an optimally tuned hybrid (PBE-based) gives chalcopyrite CuAlS2 in I-42d a tuned fraction of short-range exact exchange of 26.0 % and a spread of the WF selected for tuning of 3.40 Å².